Calculations on ScAl2N3 in P3m1 (+1% uniaxial strain along [0001]) with DFT-PBE yield a strain energy of 1.209 meV/atom and an axial stress under uniaxial loading (tensile positive) of 3.243 GPa. Calculations on trigonal MgGeN2 (magnesium germanium nitride) in P3m1, no. 156 (+0.75% (0001) biaxial strain) with SevenNet-l3i5 (machine-learned potential) yield a strain energy of 1.316 meV/atom and an average in-plane stress (σ_xx + σ_yy)/2 (tensile > 0) of 2.244 GPa. Calculations on low quartz (silicon(IV) oxide) (+0.5% (0001) biaxial strain) with DFT-PBEsol yield a strain energy of -0.025 meV/atom and an average in-plane stress (σ_xx + σ_yy)/2 (tensile > 0) of 0.382 GPa. Calculations on rhombohedral LaAlO3 in R-3c (-0.5% biaxial strain in the (0001) plane) with DFT-PBEsol yield a strain energy of 0.768 meV/atom and an average in-plane stress (σ_xx + σ_yy)/2 (tensile > 0) of -2.200 GPa.